At the HSE level, AgAuNiSn [P3m1, no. 156] shows a volume of 18 Å³/atom.
According to r²SCAN, Ti2Cr [I4/mmm] (+3% biaxial strain in the (001) plane) has a volume of 15 Å³/atom.